DFT results

When Ge1 O4 Si1 [P63mc] is calculated with rigid-ion Morse (force field) (remark: doubtful: the cell and its end members may not have kept one structure), the energy of mixing ΔE_mix (reference states: SiO2 and GeO2, both in space group P63/mmc) is 6.310 meV atom⁻¹.